DFT results

## MoW3S4Se4, free-standing 2D crystal
revPBE results
remark: doubtful: it includes the strain energy of another functional's geometry
energy of mixing from WSSe and MoSSe as such sheets: -1.566 meV/atom

## MoWS2Se2, free-standing 2D crystal
PET-OMat-S+D3(BJ) (machine-learned potential) results
remark: doubtful: the cell and its end members may not have kept one structure
energy of mixing from WSSe and MoSSe as such sheets: 0.140 meV/atom

## Mo2WS3Se3, free-standing 2D crystal
DFT-PBEsol results
remark: doubtful: the cell and its end members may not have kept one structure
energy of mixing from WSSe and MoSSe as such sheets: -1.989 meV/atom